Computed values

Crystal  Space group  System  Theory  κ_L along a in a single 100 nm grain [W/(m·K)]  Lattice thermal conductivity κ_L of an individual 100 nm crystallite along the b axis [W/(m·K)]  c-axis lattice thermal conductivity of a single 100 nm grain [W/(m·K)]
FeO₆PdPt₂  Cmmm  at T = 300 K  r2SCAN+U  12  10  23
CaHfSi2O7  C2  at 300 K  r2SCAN  2.4  1.9  2.8